Simulation summary

Al on Hf's site next to Ta on Hf's site in monoclinic HfO2 (space group P21/c) (charge -1, spin 1/2, about C1 symmetry, nucleus: Hf with 7 O at 2.05 to 2.29 Å, 3.24 Å from the atom with the most spin) was studied in DD-PBE0 on HSE06 geometries, where its atomic spin population (Voronoi partitioning) equals 0.038 electrons.